DD-PBE0 on HSE06 geometries run on C (Fd-3m), As on C's site next to interstitial C, charge 0, spin 1/2, about Cs symmetry, nucleus: C with 3 C at 1.33 to 1.40 Å, part of the defect and with the most spin (remark: its atoms moved far from the named sites) finished: A_iso(¹³C) = 72.0 MHz, anisotropic ¹³C HFC A_aniso (A∥ = A_iso + 2A_aniso) = 78.2 MHz, spin density integrated over the atom's Voronoi cell = 0.650 electrons
PBEsol on HSE06 geometries run on 4H-SiC (P63mc), Mg on Si's site next to Si on C's site, 4H polytype, charge -1, spin 1/2, on the quasi-cubic site of C and the quasi-cubic site of Si, about C3v symmetry, nucleus: C with 4 Si at 1.87 to 1.89 Å, 5.8 Å from the atom with the most spin, mean of 6 alike finished: A_iso(¹³C) = 1.95 MHz, anisotropic ¹³C HFC A_aniso (A∥ = A_iso + 2A_aniso) = 0.37 MHz, spin density integrated over the atom's Voronoi cell = 0.004 electrons
r2SCAN on HSE06 geometries run on quartz (silicon dioxide) (P3₂21), Cuᵢ-C_{O} associate, charge +2, spin 1/2, about C1 symmetry, nucleus: C with 2 Si at 1.84 to 1.85 Å and 1 Cu at 2.11 Å, part of the defect and with the most spin (remark: may be spin-contaminated; in a test radical the isotropic part was over 25% off the all-electron value) finished: A_iso(¹³C) = 186 MHz, anisotropic ¹³C HFC A_aniso (A∥ = A_iso + 2A_aniso) = -47.4 MHz
r2SCAN on HSE06 geometries run on alpha-aluminum oxide, Ga_{Al}-C_{Al} associate, charge 0, spin 1/2, about C1 symmetry, nucleus: C with 3 O at 1.38 to 1.39 Å, part of the defect and with the most spin (remark: this charge is never the stable one; in a test radical the isotropic part was over 25% off the all-electron value) finished: A_iso(¹³C) = 423 MHz, anisotropic ¹³C HFC A_aniso (A∥ = A_iso + 2A_aniso) = 83.3 MHz
DD-PBE0 on HSE06 geometries run on AlN (aluminum nitride), C_{N}-C_{N} associate, charge +1, spin 1/2, about Cs symmetry, nucleus: C with 1 C at 1.61 Å and 4 Al at 1.87 to 2.30 Å, part of the defect and with the most spin, mean of 2 alike (remark: this charge is never the stable one) finished: A_iso(¹³C) = 14.6 MHz, anisotropic ¹³C HFC A_aniso (A∥ = A_iso + 2A_aniso) = 30.8 MHz, spin density integrated over the atom's Voronoi cell = 0.318 electrons
DD-PBE0 on HSE06 geometries run on monoclinic hafnia (P2₁/c), C_{O}-Ba_{Hf} associate, charge +1, spin 1/2, on the O site with 3 Hf at a mean 2.08 Å, about C1 symmetry, nucleus: C with 2 O at 1.40 to 1.42 Å and 2 Hf at 2.37 to 2.46 Å, part of the defect and with the most spin (remark: this charge is never the stable one) finished: A_iso(¹³C) = 105 MHz, anisotropic ¹³C HFC A_aniso (A∥ = A_iso + 2A_aniso) = 67.9 MHz, spin density integrated over the atom's Voronoi cell = 0.623 electrons